compound & system & functional & remark & result \\
\hline
bilayer MoSSe in AbA/AbA stacking with the Se planes facing (bottom layer S-Mo-Se, top layer Se-Mo-S, read upward) & -4% equibiaxial strain, bottom-up stacking notation, uppercase anions & rev-vdW-DF2 & not checked against measurements; sensitive to the choice of valence shells & ΔE$_{tot}$ w.r.t. AbA BcB stacking 57.60 meV per unit cell; distance from the top atomic plane of the lower layer to the bottom atomic plane of the upper layer 3.794 angstrom \\
a bilayer of H-MoSTe (S-Mo-Te from the bottom) with its upper layer shifted 7/12 of the cell's long diagonal from AbA AbA stacking & sites lettered from the bottom, anions in capitals, AbA BcB is at 1/3 & r²SCAN+rVV10 & not checked against measurements; rough, as the gap is nearly or fully closed & ΔE$_{tot}$ w.r.t. AbA BcB stacking 20.21 meV per unit cell; distance from the top atomic plane of the lower layer to the bottom atomic plane of the upper layer 3.409 angstrom; out-of-plane potential difference (top minus bottom, in vacuum) 2607.5 mV \\
bilayer of H-WSeTe (Se-W-Te from the bottom) on H-WSeTe (Te-W-Se from the bottom) with its upper layer shifted 1/6 of the cell's long diagonal from AbA AbA stacking & sites lettered from the bottom, anions in capitals, AbA BcB is at 1/3 & r²SCAN+rVV10 & not checked against measurements & ΔE$_{tot}$ w.r.t. AbA BcB stacking 52.27 meV per unit cell; distance from the top atomic plane of the lower layer to the bottom atomic plane of the upper layer 3.586 angstrom; out-of-plane potential difference (top minus bottom, in vacuum) -10.7 mV \\